Cs2NbBr6 (space group Fm-3m) | r2SCAN+rVV10 | mean Bader charge (Cs) 0.86 e | mean Bader charge (Nb) 1.97 e | mean Bader charge (Br) -0.61 e
Cs<sub>2</sub>SnW<sub>3</sub>O<sub>12</sub> (cesium tin tungsten oxide) (space group C2) | DFT-r2SCAN | electrons per atom (filled shells, W 5d) 3.1 | band centre from the valence band top (filled shells, W 5d) -4.01 eV | electrons per atom (filled shells, O 2p) 4.9 | band centre from the valence band top (filled shells, O 2p) -2.16 eV
BaSe (barium selenide) (space group R3m) | DFT-HSE06 | computed least direct gap 3.22 eV | computed band gap with spin-orbit coupling 2.81 eV; vs measured: BaSe (Fm-3m): band gap 3.7 eV; BaSe (NaCl structure, Fm-3m): smallest direct gap 3.66 eV (2 K, at X)
intermetallic Ni<sub>2</sub>CuAl (space group I4/mmm) | DFT-r2SCAN | unscreened plasma energy of free electrons 6.16 eV | least unscreened plasma energy over polarisations 5.11 eV | lowest plasmon 16.85 eV | plasmonic quality −ε1/ε2 at 633 nm 0.54 | sunlight absorbed by an opaque piece 36 % | daylight through a 10 nm film 32 %
intermetallic FeAgSn<sub>4</sub> (space group I4/mcm) | DFT-r2SCAN | mean Bader charge (Fe) 0.00 e | mean Bader charge (Ag) -0.23 e | mean Bader charge (Sn) 0.06 e
Sr2CrO5 (space group C2/m) | DFT-r2SCAN (remark: elastically unstable) | elastic constant (C11) 81.6 GPa | elastic constant (C12) 45.1 GPa | elastic constant (C13) 15.8 GPa | elastic constant (C22) 82.1 GPa | elastic constant (C23) 10.7 GPa | elastic constant (C33) 53.8 GPa
Y<sub>8</sub>BTe<sub>4</sub>Se<sub>3</sub> (space group R-3m) | r2SCAN+rVV10 | unscreened plasma energy of free electrons 2.42 eV | least unscreened plasma energy over polarisations 1.92 eV | lowest plasmon 16.22 eV | sunlight absorbed by an opaque piece 59 % | daylight through a 10 nm film 59 % | width of hyperbolic range 0.00 eV
Tm<sub>2</sub>Cu(SO<sub>4</sub>)<sub>2</sub>(TeO<sub>3</sub>)<sub>2</sub> (space group P-1) | DFT-r2SCAN | electron mass (at 15° from the normal to the bc plane) 39 m_e
Ba<sub>2</sub>LuUO<sub>6</sub> (barium lutetium uranium oxide) (space group I4/m) | r2SCAN+U | sizes of spin moments (with spin-orbit coupling, U) 0.84 μB
Sr7Os4O19 (space group C2/m) | DFT-r2SCAN | largest spin moment within a sphere 0.91 μB
intermetallic Y<sub>4</sub>Pd<sub>3</sub>Ag (space group Pmm2) | DFT-r2SCAN | permittivity at 633 nm (ε1) -3.7 | permittivity at 633 nm (ε2) 14
Sr<sub>2</sub>ZnP<sub>2</sub> (strontium zinc phosphide) (space group Cmc2<sub>1</sub>) | r2SCAN+rVV10 | electrons per atom (filled shells, Zn 3d) 10 | band centre from the valence band top (filled shells, Zn 3d) -7.03 eV | electrons per atom (filled shells, P 3p) 4.8 | band centre from the valence band top (filled shells, P 3p) -1.79 eV
AgCu<sub>3</sub>F<sub>9</sub> (silver copper fluoride) (space group P2<sub>1</sub>/m) | DFT-r2SCAN | elastic constant (C44) 25.3 GPa | elastic constant (C55) 47.9 GPa | elastic constant (C66) 30.9 GPa | elastic constant (C15) -12.2 GPa | elastic constant (C25) -3.5 GPa | elastic constant (C35) -5.0 GPa
Sr<sub>4</sub>SbAs<sub>2</sub> (space group I-42d) | r2SCAN+rVV10 | states at Fermi level with spin-orbit coupling 0.74 per eV per atom
Cs2USeBr5 (space group I4mm) | r2SCAN+U | volume 38.3 Å³/atom
Np<sub>2</sub>H<sub>2</sub>I<sub>3</sub>Cl (space group P3m1) | r2SCAN+rVV10 | energy above hull 5 meV/atom | cohesive energy 3.91 eV/atom | density 7.03 g/cm³ | formation energy with spin-orbit coupling -1.324 eV/atom